When BaMnGa3 [Pm-3m] is calculated with DFT (r2SCAN), the Neel temperature is 1180 K, the mean field temperature is 1520 K, the Curie Weiss temperature is -994 K, the magnon bandwidth is 489 meV and the fastest magnon speed is 190 km/s.

When Ba3Rh2O9 [R-3c] is calculated with DFT (r2SCAN), the Neel temperature is 123 K, the mean field temperature is 276 K, the Curie Weiss temperature is -265 K, the magnon bandwidth is 53 meV, the fastest magnon speed is 26 km/s and the slowest magnon speed is 11 km/s.

When NiGa2Cl8 [C2/c] is calculated with r2SCAN+U+rVV10, the Neel temperature is 0.63 K, the mean field temperature is 1.0 K, the Curie Weiss temperature is -1.4 K, the magnon bandwidth is 0.34 meV, the fastest magnon speed is 0.29 km/s and the slowest magnon speed is 0.06 km/s.

We ran r2SCAN+U on MnSi2O5 [C2/c] and found that its Neel temperature is 6.6 K, its mean field temperature is 11 K, its Curie Weiss temperature is -13 K, its magnon bandwidth is 1.1 meV, its fastest magnon speed is 0.50 km/s and its slowest magnon speed is 0.31 km/s.